Calculated properties

At the rev-vdW-DF2 level, MoO2Cl2 adsorbed on Mo(110) precovered with 16.9 Si per nm² (1.12 nm² cell) (remark: this method missed its lab check on clean surfaces; the surface itself rearranges; the layer rearranges into a higher form than its reference, and a lower one may exist; a ligand has nearly left the adsorbed molecule; it may split as it lands) shows a change in E_ads with respect to the pristine surface (positive = less strongly bound) of 3.27 eV.